First-principles data

formula & symmetry & case & theory & remark & ⁵³Cr hyperfine tensor eigenvalue with the smallest absolute value [MHz] & intermediate-magnitude principal HFCC A$_{ii}$(⁵³Cr) [MHz] & ⁵³Cr A-tensor principal component of largest magnitude [MHz] & core-electron part of the ⁵³Cr isotropic HFCC [MHz] \\
\hline
alpha-Al2O3 & R-3c & Cr on Al's site, charge +1, spin 1, about C1 symmetry, nucleus: Cr with 6 O at 1.84 to 1.96 Å, part of the defect and with the most spin & HSE06 & transition-metal guests' couplings missed their lab check; the orbital term is left out, and may be large & 13.4 & 23.1 & 48.5 & 55.9 \\